Simulation summary

Compound	Symmetry	Case	Theory	Remark	Isotropic ²⁹Si hyperfine coupling a [MHz]	Axial ²⁹Si hyperfine coupling b (A∥ = a + 2b) [MHz]
beta-Si3N4	-	Ir_{Si}, charge -2, spin 1/2, about C1 symmetry, nucleus: Si with 4 N at 1.63 to 1.75 Å, 3.16 Å from the atom with the most spin	r2SCAN on HSE06 geometries	the ground state is unsure; the isotropic part lacks core polarization	-8.15	-1.12
α-quartz SiO2	P3221	Tc on Si's site, charge +1, spin 1, about C2 symmetry, nucleus: Si with 4 O at 1.59 to 1.67 Å, 3.21 Å from the atom with the most spin, mean of 2 alike	HSE06	the isotropic part lacks core polarization	-7.45	-1.05
4H-SiC	#186	Au_{i}, 4H polytype, charge +2, spin 1/2, about Cs symmetry, nucleus: Si with 4 C at 1.84 to 1.90 Å, 1 Au at 2.31 Å and 5 Si at 2.40 to 2.49 Å, part of the defect, 3.72 Å from the atom with the most spin	PBEsol on HSE06 geometries	the isotropic part lacks core polarization	-16.3	-1.36
Si	-	In_{Si}–Cr_{i} center, charge 0, spin 5/2, about C3v symmetry, nucleus: Si with 4 Si at 2.35 to 2.42 Å and 1 Cr at 2.74 Å, 2.74 Å from the atom with the most spin, mean of 3 alike	PBEsol on HSE06 geometries	the isotropic part lacks core polarization	2.79	-1.59
zinc-blende SiGe	#216	Co_{i}, an ordered alloy, charge 0, spin 3/2, about Td symmetry, nucleus: Si with 4 Ge at 2.40 Å, 4.61 Å from the atom with the most spin, mean of 12 alike	r2SCAN on HSE06 geometries	the isotropic part lacks core polarization	-4.08	-0.62
sinoite (Si2N2O)	-	vanadium-for-silicon substitution, charge -1, spin 1, about C1 symmetry, nucleus: Si with 1 O at 1.64 Å and 3 N at 1.67 to 1.74 Å, 3.0 Å from the atom with the most spin, mean of 2 alike	DD-PBE0 on HSE06 geometries	the isotropic part lacks core polarization	-11.3	-0.79
HfSiO4	#141	Al_{Si}–v_{O} center, charge 0, spin 1/2, about Cs symmetry, nucleus: Si with 4 O at 1.63 to 1.65 Å, 5.46 Å from the atom with the most spin	DD-PBE0 on HSE06 geometries	the isotropic part lacks core polarization	-17.5	-0.71
o-HfO2	#29	Sc_{Hf}–Si_{Hf} center, charge 0, spin 1/2, about C1 symmetry, nucleus: Si with 6 O at 1.77 to 1.87 Å, part of the defect, 1.77 Å from the atom with the most spin	HSE06	a lower, rearranged state exists; the electron may be partly the host's own; the isotropic part lacks core polarization	33.1	-0.64